{"compound": "Cs2AuH5", "space_group": "I4mm", "method": "r2SCAN meta-GGA", "m_e* in the ab plane [mₑ]": 0.65, "electron effective mass along the c axis [mₑ]": 2.5}
{"compound": "ZrSnSeS3", "space_group": "Pmn21", "method": "r²SCAN+rVV10", "m_e* along b [mₑ]": 0.29, "electron effective mass along the a axis [mₑ]": 0.48, "electron effective mass along the c axis [mₑ]": 6.1}
{"compound": "TcLiNa3O5", "space_group": "P-1", "method": "r2SCAN meta-GGA", "electron effective mass m_e* (3° off the b-axis) [mₑ]": 6.5, "electron effective mass m* along a direction tilted 14° from the reciprocal axis a* [mₑ]": 30}
{"compound": "C10H10AgF6N4PS", "space_group": "P21212", "method": "r²SCAN+rVV10", "electron effective mass along the a axis [mₑ]": 2.6, "electron effective mass along the c axis [mₑ]": 28, "m_e* along b [mₑ]": 32}